Computed values

Q: What does r²SCAN+rVV10 give for trigonal OsSe6 [P-3m1, trigonal]?
A: The average volume per atom is 27.3 Å³/atom.

Task: estimate the r²SCAN+rVV10 result for tetragonal Mn2Au3 [I4/mmm, tetragonal].
Answer: average volume per atom 16.4 Å³/atom